{"formula": "MoMg2O5", "sg": "Cc", "xc": "r2SCAN", "net magnetic moment μ [μ_B/atom]": 0.00}
{"formula": "Bi4Al4Sc", "sg": "P2/m", "xc": "r2SCAN+rVV10", "net magnetic moment μ [μ_B/atom]": 0.00}
{"formula": "ZnHfSr2", "sg": "Pmma", "xc": "r2SCAN", "remark": "the magnetic order is undecided", "net magnetic moment μ [μ_B/atom]": 0.02}
{"formula": "Co4AgZn5", "sg": "P4/mmm", "xc": "PBEsol", "remark": "the magnetic order is undecided", "net magnetic moment μ [μ_B/atom]": 0.20}
{"formula": "NiSi2O5", "sg": "C2/c", "xc": "r2SCAN+U", "remark": "the magnetic order is undecided", "net magnetic moment μ [μ_B/atom]": 0.00}
{"formula": "CuMn(CO3)2", "sg": "P21/c", "xc": "r2SCAN+U", "remark": "the magnetic order is undecided", "net magnetic moment μ [μ_B/atom]": 0.00}
{"formula": "MoYO3", "sg": "R3c", "xc": "r2SCAN+U", "net magnetic moment μ [μ_B/atom]": 0.00}
{"formula": "Ti5O8", "sg": "P1", "xc": "HSE06", "net magnetic moment μ [μ_B/atom]": 0.00}